First-principles data

When Ga5AlN3As3 (space group P31m) is calculated with DFT-HSE06 (remark: doubtful: it includes the strain energy of another functional's geometry), the E$_{form}$ is -0.23 eV per atom.